In2HfO3 [Pnma] / r2SCAN+rVV10 / shear modulus G: 18 GPa / Young's modulus (Y): 45 GPa
triclinic F36 Na6 Nb5 Sb1 [P1], (001) slab / band alignment in G0W0 (on r2SCAN's bands) (remark: from the mean of two unlike faces) / G0W0 ionization potential: 13.52 eV / E_vac − E_CBM (G0W0, most stable face): 3.29 eV
orthorhombic As1 Cd3 I3 [Cmc21] / r2SCAN+rVV10 / B0: 20 GPa
NaMgBi [P-62m] / r²SCAN / average volume per atom: 28 Å³ per atom
triclinic Bi1 Br2 Cl1 S1 Se3 W2 [P1], (001) slab / r²SCAN / E_surf: 0.0 J/m2
CaTeF6 [R3m] / r2SCAN0 / E_form: -2.9 eV per atom
hexagonal tantalum aluminum carbide Ta3AlC2 [P63/mmc] / r2SCAN+rVV10 / E_form: -0.7 eV per atom
tetragonal O1 Te1 Th1 [P4/nmm] / r2SCAN+rVV10 / E_form: -2.9 eV per atom
rhombohedral gold protactinium nitride AuPaN2 [R-3m] / r²SCAN / average volume per atom: 17 Å³ per atom
tetragonal zinc zirconium nitride ZnZr8N4 [I4/m], (110) slab / r²SCAN / E_surf: 1.9 J/m2
rhombohedral B4 Hf2 N4 Zr5 [R-3m], (0001) slab / GGA-PBEsol / electron work function: 4.7 eV
monoclinic thallium thorium oxide Tl2Th2O5 [C2/m] / r²SCAN / average volume per atom: 21 Å³ per atom